Simulation summary

Task: estimate the RPBE-D3//r2SCAN+rVV10 result for SiH3 adsorbed on fluorinated α-Al2O3(0001), with 15.3 bridging F per nm² (coverage 0.73 per nm², intact) (remark: not checked against measurements).
Answer: adsorption energy, defined as E(adsorbate/surface) − E(surface) − E(free adsorbate) -0.19 eV

Task: estimate the r2SCAN+rVV10 result for bis(bis(trimethylsilyl)amido)germanium adsorbed on bare Cu(111) (coverage 0.67 per nm², intact) (remark: this method missed its lab check).
Answer: adsorption energy, defined as E(adsorbate/surface) − E(surface) − E(free adsorbate) -2.18 eV

Q: What does ωB97M-V//r2SCAN+rVV10 give for CF3 on an a-HfO2 surface with an OH density of 6.7 nm⁻² (coverage 0.84 per nm², intact) (remark: not checked against measurements; one small patch, and a learned potential made the glass)?
A: The adsorption energy, defined as E(adsorbate/surface) − E(surface) − E(free adsorbate) is -0.43 eV.

Task: estimate the rev-vdW-DF2//r2SCAN+rVV10 result for hexafluoroacetylacetone (enol) adsorbed on amorphous SiO2 with 2.1 OSiMe3 and 2.1 OH per nm² (coverage 0.69 per nm², intact) (remark: not checked against measurements; one small patch, and a learned potential made the glass; the surface is metastable, as it has a lower form).
Answer: adsorption energy, defined as E(adsorbate/surface) − E(surface) − E(free adsorbate) -0.52 eV

Task: estimate the rev-vdW-DF2 result for Si2H6 on 1 ML fcc-site H preadsorbed on Ru(0001) (coverage 0.99 per nm², intact) (remark: not checked against measurements).
Answer: adsorption energy, defined as E(adsorbate/surface) − E(surface) − E(free adsorbate) -0.29 eV

Q: What does r2SCAN+rVV10 give for AlMe2Cl adsorbate on pristine Mo(110) (coverage 0.89 per nm², intact) (remark: this method missed its lab check; counts from the monomer, though the vapour can be largely dimers; at best metastable, as a reacted form is lower in r2SCAN+rVV10)?
A: The adsorption energy, defined as E(adsorbate/surface) − E(surface) − E(free adsorbate) is -2.30 eV.

Q: What does r2SCAN+rVV10 give for N2 on a (2×2)-O overlayer at fcc hollows on Ir(111), θ_O = 1/4 ML (coverage 0.98 per nm², intact) (remark: not checked against measurements)?
A: The adsorption energy, defined as E(adsorbate/surface) − E(surface) − E(free adsorbate) is -0.84 eV.

Q: What does vdW-DF2 give for PH3 adsorbed on bare TiN(100) (coverage 0.86 per nm², intact) (remark: the same calculation in r2SCAN+rVV10 missed its lab check)?
A: The adsorption energy, defined as E(adsorbate/surface) − E(surface) − E(free adsorbate) is -0.49 eV.